- CeZrPd2Sb2 [C2/m]: DFT-HSE06 net magnetic moment 0.0 μB per atom
- orthorhombic Zn2Mg2S3Te [#38], uniaxial strain ε = -1.2% along [010]: DFT-HSE06 volume 23 Å³ per atom
- Ta4As5P3 [P1]: LAK (remark: doubtful: it includes the strain energy of another functional's geometry) formation energy -0.5 eV per atom
- Pb2Zn2SeSTe2 [Pm]: DFT-HSE06 (remark: without LO-TO splitting) highest zone-center phonon frequency 279 cm⁻¹